KLuTe<sub>2</sub> (potassium lutetium telluride) in P6<sub>3</sub>/mmc, no. 194 by r2SCAN+rVV10 => calculated density 5.71 g/cm³, formation energy ΔE<sub>cp</sub> relative to the most competing phases 26 meV/atom, cohesive energy of the solid 4.18 eV/atom